Calculated properties

formula & space group & system & method & solution energy of P on the B site [eV] & ΔH_sol(P on B site) at saturation [eV] & P_B defect relaxation volume ΔV_rel [Å3] & binding energy E_bind of the P–vacancy pair (P on the B sublattice) [eV] \\
\hline
PtB & R-3m & dilute P solute & r2SCAN & 0.40 & 2.68 & 7.2 & 0.79 \\